Simulation summary

compound & symmetry & case & method & remark & result \\
\hline
(001)-(2×1) surface of Si with a Ge surface layer one atom thick, clean away from the reaction site & - & reaction SiHCl* → SiH* + Cl* (decomposition of an adsorbed fragment; the group's Cl moves to a surface Ge atom that is three or more bonds from its site) bridging neighbouring atoms of two dimers in one row (Ge and Ge), surface supercell of 2.36 nm² & HSE06-D3(BJ)//r2SCAN+rVV10 & not checked against measurements; the reference surface relaxed to a lower form & reaction energy 0.31 eV \\
the reaction SiH(CH3)3* → Si(CH3)3* + H* on Mo(110) precovered with 5.3 I per nm² & - & 1.12 nm² cell & r2SCAN+rVV10//rev-vdW-DF2 & the same calculation in rev-vdW-DF2 missed its lab check on clean surfaces' barriers; any barrier to entering the layer is left out & energy of the transition state relative to the gas-phase reactant 0.13 eV \\
Co(tmeda)Cl₂* + SiI₃* → Co(tmeda)Cl* + SiClI₃* on Si-terminated CoSi₂(111) & - & tmeda: tetramethylethylenediamine & r2SCAN+rVV10//rev-vdW-DF2 & this method puts whole depositions too far uphill & reaction energy (each species adsorbed separately) 1.14 eV \\
Re substituting for W in amorphous W₃₆Si₁₄N₅₀ & - & mean value over the sites sampled & r2SCAN & not checked against measurements; a learned potential made the glass; sites were chosen for an easy hop of the host's atom & binding energy to a neighbouring W vacancy (positive if they attract) -0.53 eV \\
non-crystalline In–Ga–Zn oxide with [In]:[Ga]:[Zn] = 4:1:1 & - & In atom (neighbours O at 2.07, 2.08, 2.12, 2.24 and 2.34 Å; nearest metal Zn at 3.00 Å; 2.47 Å from the defect) at an O vacancy with one H 3.5 Å away (charge 0; as H on metal; the missing O was bonded to 2 In, 1 Ga and 1 Zn; the metals nearest to the vacant site are Zn at 1.9 Å, In at 1.9 Å, Zn at 2.7 Å, In at 2.7 Å and In at 3.5 Å) & LAK on r2SCAN geometries & a learned potential made the glass; it may ionize in a larger cell; this form is never the stable one in HSE06 & net s spin on the atom (in its PAW sphere) 0.002 electrons; net p spin on the atom (in its PAW sphere) 0.002 electrons; net d spin on the atom (in its PAW sphere) 0.001 electrons \\
amorphous In-Zn mixed oxide with a molar In-to-Zn ratio of 1:2 & - & O atom (bonded to 2 In and 3 Zn; 3.10 Å from the defect) at an O vacancy (charge 0; the missing O was bonded to 2 In and 2 Zn; nearest metals Zn at 1.5 Å, Zn at 1.6 Å, In at 2.3 Å, In at 2.6 Å and Zn at 2.9 Å) & r2SCAN & such values missed their lab check; a learned potential made the glass; the sign means little, as η is near 1 & quadrupole coupling C_Q of ¹⁷O -1.79 MHz; field-gradient asymmetry η 0.94 \\
monoclinic HfO2 & P21/c & W on Hf's site next to a vacancy of O, charge 0, spin 1, on the O site with 4 Hf at a mean 2.20 Å, about C1 symmetry, nucleus: Hf with 6 O at 2.02 to 2.24 Å, 3.36 Å from the atom with the most spin & DD-PBE0 on HSE06 geometries & hardly checked against measurements for such a metal; the isotropic part lacks core polarization & isotropic ¹⁷⁷Hf hyperfine coupling a -10.5 MHz; axial ¹⁷⁷Hf hyperfine coupling b (A∥ = a + 2b) -0.56 MHz \\
the gas-phase abstraction Ni(tmeda)Cl2 + O → Ni(CH3N(CH3)CH2CHN(CH3)CH3)Cl2 + OH & - & tmeda: tetramethylethylenediamine & PW6B95-D3(BJ)//ωB97X-D3(BJ) & the same calculation in ωB97M-V missed its lab check on transition metals' reaction enthalpies; spin-contaminated & reaction enthalpy at 298 K -76.8 kJ/mol \\
a-Ga₂O₃ & - & Ga atom (neighbours O at 1.88, 1.89 and 1.90 Å; nearest metal Ga at 3.03 Å; 2.27 Å from the defect) with the most spin in its sphere at an O vacancy holding one H (charge 0; as H on metal; the missing O was bonded to 3 Ga; nearest metals Ga at 1.9 Å, Ga at 2.1 Å, Ga at 2.3 Å, Ga at 3.1 Å and Ga at 3.1 Å) & r2SCAN & not checked against measurements; a learned potential made the glass; this method's Ga and In couplings were 30 to 70% too small in two measured radicals; the isotropic part lacks core polarization; this form is never the stable one in HSE06 & isotropic ⁶⁹Ga hyperfine coupling 3701 MHz; principal ⁶⁹Ga hyperfine value (smallest in size) 3639 MHz; principal ⁶⁹Ga hyperfine value (middle in size) 3642 MHz; principal ⁶⁹Ga hyperfine value (largest in size) 3823 MHz \\
reaction Hf(cyclo[CCHCHCHCH])(NH)* → Hf(NH)* + cyclo[CCHCHCHCH]* on Hf/N-terminated HfN(100) & - & - & RPBE//rev-vdW-DF2 & a much lower path may exist; DFT didn't follow the whole path; the saddle is mainly another motion than the bond's breaking & activation barrier from the adsorbed reactant 2.66 eV \\
a-InGaZnO₄ at a low density of 5.24 g/cm³ & - & O atom (neighbours Ga at 1.87 Å (which has 4 O), Zn at 1.89 Å (3 O), Zn at 2.06 Å (4 O), Zn at 2.12 Å (4 O); 3.26 Å from the defect) at an O vacancy (charge +2; the missing O was bonded to 2 Ga and 2 Zn; nearest metals Zn at 1.8 Å, Zn at 2.5 Å, Ga at 2.5 Å, Ga at 2.6 Å and Zn at 3.5 Å), broadening of 1 eV, energy axis shifted so the ZnO peak matches experiment & r2SCAN with a full core hole & not checked against measurements; a learned potential made the glass; includes a lasting rearrangement of the glass & peak cross-section of the O K-edge absorption (1st of 4 peaks) 1.16 Mb; peak cross-section of the O K-edge absorption (2nd of 4 peaks) 0.93 Mb; peak cross-section of the O K-edge absorption (3rd of 4 peaks) 0.66 Mb; peak cross-section of the O K-edge absorption (4th of 4 peaks) 0.50 Mb \\
nitrided SiO₂ layer on the basal faces of 4H-SiC & - & Si atom (bonded to 4 O at 1.57 to 1.79 Å; 2.8 Å from the defect's centre; 5.0 Å into the amorphous SiO2 from the interface at the C face (000-1) of 4H-SiC) at an O vacancy (charge +2; 2.3 Å into the amorphous SiO2 from the interface at the C face (000-1) of 4H-SiC) in a stack & HSE06 ΔSCF & atoms' shifts narrowly missed their lab check; one small model of the interface; the frozen core made Si's shifts 12% too large in test molecules; not converged with the cell's size & core-level Si 2p binding-energy shift (relative to the same atom without the defect) 2.04 eV \\